DFT results

Q: What does optPBE-vdW give for SrPb2SnTe4 (P2/m, #10)?
A: The formation enthalpy is -0.7 eV per atom.